Calculated properties

At the r²SCAN+D3(BJ) level, YTeI (space group Pmmn) (remark: doubtful) shows a m$_{e}$* of 0.80 mₑ. According to GGA-PBEsol, ordered In$_{0.75}$Al$_{0.25}$N (space group P$\bar{4}$3m) has a ΔH$_{f}$ of -0.32 eV atom⁻¹. At the r²SCAN level, NaLaTe$_{2}$ (space group R$\bar{3}$m) shows a ΔH$_{f}$ of -1.67 eV atom⁻¹. According to r²SCAN, TiO2 (space group C2/m) has an average bond length from Ti to its 6 closest atoms of 1.957 angstrom. According to r²SCAN+D3(BJ)-ATM, Ba2LaRuO6 (space group P-1, no. 2) (at 4 GPa) (remark: not the ground state) has a net magnetization of 0.30 μ_B/atom. At the HISS+SOC level, AgIn3Sb2Te2 (space group P-4m2) (+2% biaxial strain in the (001) plane) shows a computed E$_{g}$ (direct) of 0.426 eV, a strain-induced change in total energy of 4.868 meV/atom and a ⟨σ$_{∥}$⟩ (tension positive) of 1.131 GPa. At the r²SCAN+rVV10 level, SnGe3O4 (space group P1) (+0.75% biaxial strain in the (001) plane) shows an a-axis length of 4.845 angstrom, a cell parameter along the b axis of 5.153 angstrom, a cell length c of 5.324 angstrom, a D$_{calc}$ of 5.012 g/cm^3, an average nearest-neighbor distance ⟨d$_{NN}$⟩ of 1.938 angstrom and a shortest center-to-vertex distance in the Ge coordination polyhedron of 1.895 angstrom. At the HSE level, VRu$_{2}$Zn (space group Fm$\bar{3}$m) (pressure: 10 GPa) shows a minimum optical phonon frequency ω$_{min}$ at the Γ point (imaginary modes negative) of 180.6 cm-1. According to PET-OMAD-S (machine-learned potential), IrAsTe (space group Pmn2$_{1}$) has a Hill-averaged shear modulus G$_{H}$ of 71.53 GPa, an isotropic Young's modulus in the Voigt–Reuss–Hill (VRH) scheme of 182.6 GPa, a Poisson's ratio from the Hill-averaged bulk and shear moduli of 0.276, a longitudinal sound speed in the polycrystalline material of 4.663 km/s, a polycrystalline transverse sound velocity of 2.592 km/s and a θ$_{D}$ from the mean sound velocity of 313.9 K. According to LDA, Rb$_{2}$AlH$_{5}$ (space group P4/mmm) has an elastic stiffness coefficient c$_{13}$ of 14.68 GPa, an elastic stiffness coefficient c$_{33}$ of 66.76 GPa, an elastic stiffness coefficient c$_{44}$ of 23.29 GPa, a Poisson's ratio from the Hill-averaged bulk and shear moduli of 0.199, a longitudinal sound speed in the polycrystalline material of 4.266 km/s and a polycrystalline transverse sound velocity of 2.615 km/s. According to r²SCAN, monoclinic Ga2 S1 Se1 Te1 (space group Cc) (remark: doubtful) has a m$_{e}$* of 0.59 mₑ. According to r²SCAN, LuBi$_{2}$O$_{4}$Cl (space group P4/mmm) (at the lattice parameters of SmBi$_{2}$O$_{4}$Cl) has a minimum optical phonon frequency ω$_{min}$ at the Γ point (imaginary modes negative) of 52.84 cm-1. According to GGA-PBEsol, ordered SnSe$_{1.5}$S$_{0.5}$ (space group Fmm2) (at the lattice parameters of Pb$_{2}$Se$_{3}$S) has a minimum optical phonon frequency ω$_{min}$ at the Γ point (imaginary modes negative) of -79.90 cm-1. At the PET-OMat-S (machine-learned potential) level, Cs6Au2I3Br (space group C2) shows a Hill-averaged shear modulus G$_{H}$ of 4.19 GPa, an isotropic Young's modulus in the Voigt–Reuss–Hill (VRH) scheme of 10.75 GPa, an ω$_{max}$(Γ) of the simulation cell of 68.39 cm-1, an excess enthalpy over a mechanical mixture of Immm Cs$_{3}$AuI$_{2}$ and Immm Cs$_{3}$AuBr$_{2}$ of 1.919 meV/atom, a Poisson's ratio from the Hill-averaged bulk and shear moduli of 0.282 and a longitudinal sound speed in the polycrystalline material of 1.839 km/s. At the optB88-vdW level, β-gallium monosulfide (uniaxial [11$\bar{2}$0] strain of +3%) shows a minimum optical phonon frequency ω$_{min}$ at the Γ point (imaginary modes negative) of 28.64 cm-1. According to GGA-PBEsol, La$_{3}$AuS$_{6}$ (space group P$\bar{1}$) (-2.4% equibiaxial strain in (001)) has a strain-induced change in total energy of 8.894 meV/atom and a ⟨σ$_{∥}$⟩ (tension positive) of -2.399 GPa. At the MS0 level, YSc$_{2}$InN$_{4}$ (space group P4mm) shows a hole effective mass (harmonic mean over directions) of 0.405 mₑ. At the GGA-PBEsol level, ScAgAl (space group Amm2) (remark: doubtful: it relaxed to a cell whose proportions differ from the given one's by over 8%) shows a ΔH$_{f}$ of -0.41 eV atom⁻¹. According to HISS, LiY$_{2}$AuO$_{2}$Te$_{2}$ (space group P$\bar{4}$m2) (uniaxial [100] strain of +1.6%) (remark: without LO-TO splitting) has a highest Γ-point phonon frequency of 484 cm-1. According to GGA-PBEsol, Fr$_{2}$CuAgO$_{4}$ (space group Amm2) (remark: doubtful) has an average electronic part of the relative permittivity of 4.237 and a static refractive index n(0) averaged over directions of 2.058. At the vdW-DF2 level, YAgTe$_{2}$ (space group P2$_{1}$2$_{1}$2$_{1}$) shows a ΔH$_{f}$ of -0.95 eV atom⁻¹. At the r²SCAN+rVV10 level, Sr$_{2}$CuCoSi$_{2}$ (space group P$\bar{4}$m2) shows an atomic volume of 23.3 Å3/atom. At the GGA-PBEsol level, In$_{2}$Ga$_{2}$P$_{3}$Bi (space group Cmm2) shows a Hill-averaged shear modulus G$_{H}$ of 30.76 GPa, an isotropic Young's modulus in the Voigt–Reuss–Hill (VRH) scheme of 78.95 GPa, a Poisson's ratio from the Hill-averaged bulk and shear moduli of 0.283, a longitudinal sound speed in the polycrystalline material of 4.298 km/s, a polycrystalline transverse sound velocity of 2.364 km/s and a θ$_{D}$ from the mean sound velocity of 267.2 K. At the DD-r²SCANH level, delafossite copper indium oxide (space group R$\bar{3}$m) shows a computed E$_{gap}$ of 2.24 eV.